{"formula": "CuCo3", "sg": "Cmmm", "xc": "DFT-PBE", "volume per atom [Å³ per atom]": 11.1}
{"formula": "TiW", "sg": "Cmmm", "case": "uniaxial [001] strain of +1.2%", "xc": "DFT-PBE", "a-axis lattice constant [angstrom]": 3.159, "unit-cell parameter b [angstrom]": 4.529, "unit cell dimension c [angstrom]": 4.541, "D_calc [g/cc]": 11.84, "average distance from each atom to its closest neighbor [angstrom]": 2.761, "shortest Ti–neighbor distance in the first coordination shell [angstrom]": 2.761}
{"formula": "rock-salt TiC", "sg": "Fm-3m", "experiment": "longitudinal speed of sound 10.09 km/s (ceramic, 96% dense, pulse-echo ultrasonic), transverse speed of sound 6.1 km/s (ceramic, 96% dense, pulse-echo ultrasonic), Debye temperature 841 K", "xc": "GFN1-xTB (tight binding)", "polycrystalline longitudinal sound velocity [km s⁻¹]": 9.515, "polycrystalline transverse sound velocity [km s⁻¹]": 5.254, "Debye temperature Θ_D from the average sound velocity [K]": 814.5}
{"formula": "Sr2Fe2O5", "sg": "P4/mmm", "case": "moments aligned ferromagnetically", "xc": "DFT-PBE", "a-axis lattice constant [angstrom]": 5.557, "unit cell dimension c [angstrom]": 3.725, "D_calc [g/cc]": 5.297, "average distance from each atom to its closest neighbor [angstrom]": 2.046}
{"formula": "Ba2SrTi3O9", "sg": "Cm", "case": "biaxial ε_∥ = -1%, (001) plane", "xc": "rSCAN", "calculated E_g (direct) [eV]": 2.640}
{"formula": "CdSnO2", "sg": "P4mm", "xc": "rev-vdW-DF2", "m_h* (harmonic average over directions) [m0]": 0.670}
{"formula": "CdMg2ZnS3Se", "sg": "Cm", "case": "-1.2% biaxial strain in the (001) plane", "xc": "PBE0@PBE", "calculated E_g (direct) [eV]": 3.767}
{"formula": "FeCoPtNi", "sg": "Pmmm", "case": "biaxial ε_∥ = -0.8%, (001) plane", "xc": "DFT-PBE", "volume per atom [Å³ per atom]": 12.3}